First-principles data

Q: What does r2SCAN+rVV10 give for CuHfTaTe5 in P2_1/m?
A: The volume is 28.8 Å³ per atom.

Task: estimate the DFT (r2SCAN) result for W2MoN5 in C2/m.
Answer: volume 11.5 Å³ per atom

Q: What does vdW-DF3-opt2 give for Ge2Sb2Te2Se3 in P3m1?
A: The volume is 27.0 Å³ per atom.

Task: estimate the DFT (r2SCAN) result for Ba3Nb3HO8 in C2/m.
Answer: volume 13.9 Å³ per atom

Task: estimate the DFT (r2SCAN) result for BaCo4N2 in P-1.
Answer: volume 14.3 Å³ per atom

Q: What does r2SCAN+U give for AgTiO2 in P6_3/mmc?
A: The volume is 14.7 Å³ per atom.

Task: estimate the DFT (r2SCAN) result for SrZr2NbN5 in Pnma.
Answer: volume 13.2 Å³ per atom

Q: What does DFT (r2SCAN) give for BaMn3S4 in P2/c?
A: The volume is 25.3 Å³ per atom.

Task: estimate the r2SCAN+rVV10 result for InSn3Sb in Imma.
Answer: volume 27.2 Å³ per atom

Task: estimate the r2SCAN+rVV10 result for BiSc3O6 in P2_1.
Answer: volume 12.9 Å³ per atom

Task: estimate the DFT (r2SCAN) result for Sr2Ga3Si7 in C2/m (no spin).
Answer: volume 22.6 Å³ per atom

Q: What does r2SCAN+U give for Ru2VO5 in Cc?
A: The volume is 10.6 Å³ per atom.

Q: What does r2SCAN+rVV10 give for AuScTe3 in C2/m (no spin)?
A: The volume is 30.5 Å³ per atom.

Task: estimate the DFT (r2SCAN) result for TaRh3Ge3 in P1.
Answer: volume 16.2 Å³ per atom

Task: estimate the DFT (r2SCAN) result for In7Si2 in Cmce.
Answer: volume 25.4 Å³ per atom

Task: estimate the DFT (r2SCAN) result for V4MnFe2 in C2/m.
Answer: volume 12.8 Å³ per atom

Task: estimate the r2SCAN+rVV10 result for InGaSe2 in Pm.
Answer: volume 26.9 Å³ per atom

Q: What does DFT (r2SCAN) give for Au4ZrO4 in P1?
A: The volume is 14.4 Å³ per atom.

Q: What does r2SCAN+rVV10 give for NaCu2Se2 in I4/mmm?
A: The volume is 19.1 Å³ per atom.

Q: What does DFT (r2SCAN) give for Fe4CoSiB2 in I4/mcm?
A: The volume is 9.7 Å³ per atom.

Q: What does DFT (r2SCAN) give for Nb2Rh2B3 in Pc?
A: The volume is 11.3 Å³ per atom.

Q: What does DFT (r2SCAN) give for Sr3Al5P in Pmmn?
A: The volume is 24.9 Å³ per atom.

Q: What does r2SCAN+rVV10 give for TbSn3Bi5 in Pm (no spin)?
A: The volume is 33.6 Å³ per atom.

Q: What does DFT (r2SCAN) give for Rh2Sn6Ge in P6_3/mmc?
A: The volume is 23.6 Å³ per atom.